Calculated properties

PET-OMAD-S (machine-learned potential) predicts that InAl3N3As (Pm) has a compression modulus of 127 GPa.
r²SCAN predicts that Cs2AuAs (Cmcm) (remark: doubtful) has an ε<sub>∞</sub> (isotropic average) of 6.343 and a directionally averaged long-wavelength refractive index of 2.518.
r²SCAN+D3(BJ) gives SbP<sub>5</sub> (Cm) a lowest optical phonon frequency at Γ (imaginary shown as negative) of 81.22 1/cm, a lattice thermal conductivity at 300 K, averaged over x, y and z of 12.58 W/(m·K) and an average lattice thermal conductivity of the isotopically pure crystal at 300 K of 12.67 W/(m·K).
GGA-PBEsol predicts that TaNbW8Mo2 (Cm) (remark: doubtful: it relaxed to a cell whose proportions differ from the given one's by over 8%) has a compression modulus of 294 GPa.
GGA-PBEsol predicts that TaVPd2 (P4mm) has a lowest optical phonon frequency at Γ (imaginary shown as negative) of 133.1 1/cm.
HSE gives Ru<sub>2</sub>O<sub>3</sub> (Immm) (remark: without LO-TO splitting) a top zone-centre optical mode of 733 1/cm.
HISS gives Ce<sub>3</sub>AlN (Pm-3m) (remark: doubtful) a V/N of 25.4 Å3/atom.
vdW-DF-cx predicts that TaNbMo3 (R3m) has a density of states within about 0.2 eV of the Fermi energy of 0.537 states/eV per atom.
HSE06+D3(BJ) predicts that Ta2HfSnSe8 (C2/m) has a V/N of 23.0 Å3/atom.
B3PW91 gives MgCd<sub>2</sub>BeSSe<sub>3</sub> (Pm) a calculated energy band gap of 2.45 eV.
GGA-PBEsol gives tetragonal SrHfO<sub>3</sub> (under biaxial strain of +4.5% in the (100) plane) (remark: without LO-TO splitting) a top zone-centre optical mode of 758 1/cm.
GGA-PBEsol predicts that K<sub>2</sub>AgAuTe<sub>2</sub> (P-6m2) has a lowest optical phonon frequency at Γ (imaginary shown as negative) of 32.25 1/cm.